Simulation summary

BaLa₂Mn₂O₇ (barium lanthanum manganese oxide) (I4/mmm), neutral Ba antisite on the La site (Ba_{La}), 24-atom host supercell, chemical potentials taken from the elemental phases | GGA-PBEsol | defect formation enthalpy ΔHf 1.72 eV
In2Ga3P3S3 (Pm), neutral S vacancy (2-fold site), 33-atom cell, from the pure elements | HSE06 hybrid DFT (remark: doubtful: it includes the strain energy of another functional's geometry) | defect formation enthalpy ΔHf 1.27 eV
CaIr₂SiGe (P4/nmm), neutral Ir antisite on the Ge site (Ir_{Ge}), 30-atom host supercell, chemical potentials taken from the elemental phases | HSE06 hybrid DFT (remark: doubtful: it includes the strain energy of another functional's geometry) | defect formation enthalpy ΔHf 1.11 eV
intermetallic Y₄RuIr₂ (R-3m), neutral Y antisite on the Ru site (Y_{Ru}), 28-atom host supercell, chemical potentials taken from the elemental phases | GGA-PBEsol | defect formation enthalpy ΔHf 1.71 eV
Y3ZrO (Pm-3m), neutral Y interstitial, 40-atom cell, from the pure elements | r2SCAN meta-GGA | defect formation enthalpy ΔHf 3.89 eV
LaPd8Cu4 (C2/m), neutral Pd interstitial, 26-atom cell, from the pure elements | r2SCAN+SOC (remark: doubtful: it includes the strain energy of another functional's geometry) | defect formation enthalpy ΔHf 2.11 eV
intermetallic Zr₆FeZn (C2/m), neutral Zn vacancy defect (Vac_{Zn}), 32-atom host supercell, chemical potentials taken from the elemental phases | HSE06 hybrid DFT (remark: doubtful: it includes the strain energy of another functional's geometry) | defect formation enthalpy ΔHf 1.58 eV
Ta₂Mo₂S₇Te (P3m1), neutral Mo vacancy defect (Vac_{Mo}) (site 1 of 2), 36-atom host supercell, chemical potentials taken from the elemental phases | rev-vdW-DF2 | defect formation enthalpy ΔHf 6.05 eV
intermetallic CaLa₉Y₂ (P4/mmm), neutral native Ca interstitial (Caᵢ), 24-atom host supercell, chemical potentials taken from the elemental phases | GGA-PBEsol | defect formation enthalpy ΔHf 1.29 eV
Hf₃TaS₄Se₄ (Cm), neutral Se antisite on the S site (Se_{S}) (site 2 of 4), 24-atom host supercell, chemical potentials taken from the elemental phases | r2SCAN+D3(BJ) | defect formation enthalpy ΔHf 0.57 eV
Cs₂NaVI₆ (cesium sodium vanadium iodide) (P-3m1), neutral Ar interstitial defect (Arᵢ), 30-atom host supercell, chemical potentials taken from the elemental phases | GGA-PBEsol | defect formation enthalpy ΔHf 0.61 eV
Sc2FeAu (P4/mmm), neutral Fe vacancy, 32-atom cell, from the pure elements | GGA-PBEsol | defect formation enthalpy ΔHf 0.74 eV